DFT results

an O vacancy near the interface of amorphous Al2O3 on SnO(001), 3.8 Å into the amorphous Al2O3 from interface 2, at a site bonded to 3 Al
functional: r²SCAN+rVV10
remark: one site in one model; one charge is only metastable; the same calculation in HSE06 missed its lab check
defect transition level (+1/0) above EV of SnO: -0.50 eV